r2SCAN gives Mg on Si's site in diamond cubic Si in Fd-3m (net spin 2 μB at charge 0 and 1 μB at charge -1) (remark: the spin is unsure; the carrier changes its orbital on the way; from an extrapolated curve; such barriers missed their lab check, and real ones can be far lower) a classical capture barrier from the configuration-coordinate curves (hole capture at charge -1) of 0.47 eV.
rev-vdW-DF2 predicts that the reaction SiCl* → Cl* + Si* on Sc/Si-terminated ScSi(010) (axes c < a < b) has a Si-Cl distance in the transition state (breaking bond) of 3.17 Å, a magnitude of the transition state's imaginary frequency (rigid slab) of 63 cm-1, a net Bader charge on the adsorbate in the transition state of -1.33 e and a zero-point correction to the forward barrier of 0.00 eV.
r2SCAN gives an extra Cu atom in amorphous Ge2As3Se5 (charge 0, mean over cells) (remark: a learned potential made the glass; charge or spin leaves the guest in some cells) a Bader charge of Cu (at the transition state of migration) of 0.41 e, a net spin moment (at the transition state of migration) of 1 μB, a distance from Cu to its nearest atom (at the transition state of migration) of 2.41 Å and a strain energy of the glass (at the transition state of migration) of 1.03 eV.
PBEsol ΔSCF on r2SCAN geometries gives the mean line of the regular O atoms 3 to 5.5 Å from the metal in the monoclinic HfO2(010) in a stack of monoclinic HfO2(010) between Mo(110) electrodes (remark: one small model of the interface; the oxide's binding energies are probably too high) a core-level O 1s binding energy (from the Fermi level, calibrated to one measured line) of 531.22 eV.
r2SCAN+rVV10 predicts that As substituting for Si at the coincidence interface of Si-terminated CoSi2(111) with two sheets of graphene (solute coverage of one atom per 1.10 nm², surface unit cells matched 3:7, relative rotation 10.9°, 0.1% and 0.1% strain on graphene) (remark: not checked against measurements; an idealized interface, with no sites tried inside the graphene) has a segregation energy from a substitutional site in bulk CoSi2 (negative if bound) (most stable site) of -1.38 eV.
ωB97X-D3(BJ) gives gaseous AlHF2⁺ (doublet, cation of: difluorohydridoaluminium) a zero-point energy of 0.211 eV.
a collision-limit estimate on PBE0-D3(BJ) predicts that the gas-phase reaction AsH2(NMe2) → AsH2 + NMe2 (remark: not checked against measurements) has a log10 of an upper bound on the high-pressure rate constant in s⁻¹ (200 °C) of -5.0, a log10 of an upper bound on the high-pressure rate constant in s⁻¹ (300 °C) of -0.9 and a log10 of an upper bound on the high-pressure rate constant in s⁻¹ (400 °C) of 1.9.
r2SCAN on HSE06 geometries predicts that hafnium-site tin in m-hafnium dioxide (spin-1/2 center with charge +1 and roughly C1 symmetry) has a net spin on all the Hf atoms of -0.05 electrons, a net spin on all the O atoms of 1.05 electrons and a net spin on all the Sn atoms of -0.01 electrons.
HSE06+D3(BJ)//r2SCAN+rVV10 predicts that a 2-atom Mo cluster on a free monolayer of MoS2, with one top S in 16 missing (lowest form found, unreacted with the surface) (remark: the same calculation in r2SCAN+rVV10 missed its lab check; each separated part has a vacancy of its own; rests on an intact structure that is metastable against reacting with the surface; the program warned about an electronic state; the flat form isn't level) has a binding energy per atom against isolated adatoms (positive if bound) of -0.30 eV and an energy to detach one atom as an isolated adatom of -0.61 eV.
harmonic transition-state theory on rev-vdW-DF2 predicts that the reaction Al(CH3)* → Al* + CH3* on Al/Sc-terminated Al3Sc(111) precovered with 13.8 Al per nm² (in-plane cell area 1.16 nm²) (remark: this method missed its lab check on clean surfaces' barriers) has a log10 of the forward rate constant in s⁻¹ (200 °C) of 2.9, a log10 of the forward rate constant in s⁻¹ (300 °C) of 4.5, a log10 of the forward rate constant in s⁻¹ (400 °C) of 5.6 and a log10 of the backward rate constant in s⁻¹ (300 °C, per site at unit coverages) of 8.3.
HSE06 predicts that gallium interstitial migration in theta-aluminium oxide (path: the lowest for long-range travel along one line, charge +1) (remark: not checked against measurements) has a migration barrier of 0.64 eV.
RPBE//rev-vdW-DF2 gives the bond scission of adsorbed SiH$_{3}$Br that gives SiH$_{3}$* and Br* on molybdenum (110) (remark: it probably has a faster way to split; no saddle, as the path falls straight to the products) an energy of the proposed path's top above the adsorbed reactant of 0.24 eV and an energy of the proposed path's top relative to the gas-phase reactant of -1.60 eV.
LAK on r2SCAN geometries predicts that an O atom (bonded to 2 In and 2 Zn; 2.93 Å from the defect) at an O vacancy (charge +2; the missing O was bonded to 3 In; nearest metals In at 1.9 Å, In at 2.1 Å, In at 2.6 Å, Zn at 2.9 Å and Zn at 3.3 Å) in amorphous indium-zinc oxide (1:1 In:Zn) (remark: such values missed their lab check; a learned potential made the glass; the sign means little, as η is near 1) has a quadrupole coupling C_Q of ¹⁷O of -1.71 MHz.
DD-RSH-CAM predicts that oxygen-site hydrogen in hafnium zirconate in P$\bar{1}$ (ordered alloy, Wyckoff position 2i with 1 Hf, 2 Zr and 1 O neighbors at an average distance of 2.20 Å) (remark: the carriers may be the host's own; a charge may not be stable; this method missed its lab check) has a transition level above valence band (+1/0) of 5.82 eV, a transition level below conduction band (+1/0) of 0.70 eV, a transition level above valence band (0/-1) of 5.97 eV and a transition level below conduction band (0/-1) of 0.55 eV.
r2SCAN predicts that F interstitial solute at the Sigma 5 (310) symmetric tilt grain boundary with tilt axis [001] in CsCl-type RhAl (0.84 nm² per solute atom) (remark: not checked against measurements) has a segregation energy from an interstitial site in bulk RhAl (negative if bound) (most stable site) of -3.21 eV.
HSE06 on r2SCAN geometries predicts that an O atom (bonded to 2 In, 1 Ga and 1 Zn; 3.95 Å from the defect) at interstitial H (charge -1; as a hydroxyl; nearest metals Zn at 2.4 Å, Ga at 2.9 Å, In at 2.9 Å, In at 2.9 Å and In at 3.0 Å) in non-crystalline In–Ga–Zn oxide with [In]:[Ga]:[Zn] = 2:1:1 (remark: such values missed their lab check; a learned potential made the glass; it may ionize in a larger cell; metals trap two of the electrons, and in HSE06 such forms are almost never as stable as charge +1; the sign means little, as η is near 1) has a quadrupole coupling C_Q of ¹⁷O of 2.22 MHz.